Relaxed structures from a DFT study of an ordered monolayer of the carboxylic acid C11H5F17O2 (R-COOH → RCOO* + H*, R = 1H,1H,2H,2H-perfluorodecyl, H* on a surface anion) on bare hexagonal La2O3(0001)

They can include metastable forms, forms that only their symmetry keeps from distorting, and reference structures, such as a clean host or a free molecule. Many lattices were held, and may come from another functional. Learned potentials proposed many of the starting structures, and made any amorphous part.

A slab (11 C, 17 F, 5 H, 12 La and 20 O atoms), relaxed in rev-vdW-DF2 with the first 15 atoms held:
65
Lattice="-5.893 -3.4023 0 0 -6.8046 0 0 0 42" pbc="T T F"
O -1.966 -5.671 1
O -3.93 -2.269 1
O -0.001 -2.269 1
La -3.93 -4.537 1.603
La -0.001 -4.537 1.603
La -1.965 -1.135 1.603
O -3.931 -6.804 3.106
O -0.002 -6.804 3.106
O -1.966 -3.402 3.106
La -1.969 -5.674 4.585
La -3.933 -2.271 4.585
La -0.005 -2.271 4.585
O -3.933 -4.539 5.241
O -0.004 -4.539 5.241
O -1.968 -1.137 5.241
O -3.93 -2.332 7.02
O -5.868 -5.647 7.059
O -2.002 -5.635 7.08
La -5.859 -7.93 7.728
La -1.993 -7.931 7.701
La -3.946 -4.544 7.714
O -3.918 -7.279 9.218
O -0.307 -6.573 9.339
O -1.628 -3.139 9.388
O -3.93 -4.59 10.191
La -1.932 -5.616 10.733
La -3.803 -2.254 10.789
La -0.107 -2.044 10.807
O -2.019 -7.763 11.551
O -5.76 -7.781 11.757
H -5.889 -7.921 12.717
O -2.682 -3.978 12.716
O -4.928 -3.948 12.813
C -3.796 -4.391 13.196
H -3.479 -6.449 13.571
C -3.721 -5.551 14.179
H -0.005 -2.306 14.373
F -5.09 -8.153 14.672
H -2.848 -5.396 14.828
C -4.992 -5.785 14.997
C -4.964 -7.155 15.639
H -5.088 -5.027 15.791
F -1.389 -3.578 16.149
F -0.871 -6.192 16.192
F -3.757 -7.38 16.263
C -0.193 -3.972 16.699
C -0.362 -5.443 17.218
F -5.025 -9.34 17.548
F -5.801 -6.548 17.75
F -1.723 -1.108 17.987
F -2.558 -5.169 18.078
C -1.318 -5.599 18.459
C -1.413 -7.07 19.012
F -0.865 -4.815 19.477
F -0.183 -0.598 19.507
F -3.045 -2.737 19.647
F -3.705 -6.917 19.678
C -2.476 -7.278 20.15
C -2.58 -1.953 20.663
F -1.348 -2.398 21.043
F -2.153 -6.473 21.204
F -4.782 -8.516 21.611
C -3.539 -2.165 21.881
F -3.61 -3.493 22.136
F -3.072 -8.343 22.981

A slab (12 La and 18 O atoms), relaxed in rev-vdW-DF2 with the first 15 atoms held:
30
Lattice="-5.893 -3.4023 0 0 -6.8046 0 0 0 42" pbc="T T F"
O -1.966 -5.671 1
O -3.93 -2.269 1
O -0.001 -2.269 1
La -3.93 -4.537 1.603
La -0.001 -4.537 1.603
La -1.965 -1.135 1.603
O -3.931 -6.804 3.106
O -0.002 -6.804 3.106
O -1.966 -3.402 3.106
La -1.969 -5.674 4.585
La -3.933 -2.271 4.585
La -0.005 -2.271 4.585
O -3.933 -4.539 5.241
O -0.004 -4.539 5.241
O -1.968 -1.137 5.241
O -1.969 -5.674 7.028
O -3.933 -2.27 7.028
O -0.005 -2.271 7.029
La -3.932 -4.538 7.69
La -0.005 -4.539 7.688
La -1.968 -1.137 7.69
O -3.931 -6.807 9.177
O -1.969 -3.406 9.173
O -0.006 -0.005 9.175
La -3.933 -9.074 10.688
La -1.969 -5.672 10.687
La -0.002 -2.269 10.686
O -3.932 -4.538 11.303
O -0.003 -4.538 11.3
O -1.968 -1.136 11.301
